Computed values

Q: What does GGA-PBEsol give for trigonal Ti2SiMoC4 in No. 156?
A: The ΔEf is 0.06 eV atom⁻¹.

Task: estimate the AM05 result for a freestanding sheet of AgF.
Answer: ΔEf -0.82 eV atom⁻¹